the reaction CH3C(C)OH* → CH3CC* + OH* on Ru(0001); RPBE//rev-vdW-DF2 (remark: not checked against measurements); reaction energy (each species adsorbed separately) -0.14 eV
dissociation of adsorbed CHCHO into adsorbed CHCO and H on Mo(111); r2SCAN+rVV10//rev-vdW-DF2 (remark: not checked against measurements); reaction energy (each species adsorbed separately) -0.61 eV